[DFT-LDA] rhombohedral Mg1 Pb1 S2 [R3̄m, No. 166], (112̄0) surface, 7.8 Å thick: CBM depth below vacuum = 3.5 eV